Simulation summary

HSE predicts that a Si vacancy in diamond cubic elemental silicon (charge +1, spin 1/2, about D2d symmetry, nucleus: Si with 4 Si at 2.35 to 2.37 Å, 5.96 Å from the atom with the most spin, mean of 8 alike) (remark: the ground state is unsure; may not be the lowest state of this charge; not fully relaxed; not the lowest state that a search found; rough, as it's sensitive to the k-mesh; the isotropic part lacks core polarization) has a Si-29 contact hyperfine constant of -3.57 MHz and a ²⁹Si anisotropic hyperfine parameter b (with A∥ = a + 2b) of -0.98 MHz. DD-PBE0 on HSE06 geometries gives a vacant C site paired with Ge replacing Si in 4H-carborundum (4H polytype, charge -1, spin 1/2, on the hexagonal site of C and the hexagonal site of Si, about C1 symmetry, nucleus: Si with 4 C at 1.88 to 1.90 Å, 3.09 Å from the atom with the most spin) (remark: the isotropic part lacks core polarization) a Si-29 contact hyperfine constant of -32.0 MHz and a ²⁹Si anisotropic hyperfine parameter b (with A∥ = a + 2b) of -3.08 MHz. HSE gives a vacant Si site paired with F replacing O in low quartz (silicon(IV) oxide) (charge 0, spin 1/2, about C1 symmetry, nucleus: Si with 4 O at 1.61 to 1.62 Å, 3.29 Å from the atom with the most spin) (remark: the isotropic part lacks core polarization) a Si-29 contact hyperfine constant of 0.97 MHz and a ²⁹Si anisotropic hyperfine parameter b (with A∥ = a + 2b) of -0.59 MHz. r2SCAN on HSE06 geometries predicts that an O interstitial defect paired with Al replacing Si in β-trisilicon tetranitride (charge 0, spin 1/2, about C1 symmetry, nucleus: Si with 4 N at 1.71 to 1.81 Å, 2.67 Å from the atom with the most spin) (remark: the isotropic part lacks core polarization) has a Si-29 contact hyperfine constant of -23.8 MHz and a ²⁹Si anisotropic hyperfine parameter b (with A∥ = a + 2b) of -2.63 MHz.